Compound, Space group, Method, "Near-Fermi-level density of states (DOS, window half-width ≈ 0.2 eV) [states/eV per atom]", Mean carrier speed at the Fermi energy [10⁵ m/s], Relative energy vs. the R3m polymorph [meV per atom]
SiGe, P63/mmc, GFN1-xTB (tight binding), 0.469, 6.433, 380.2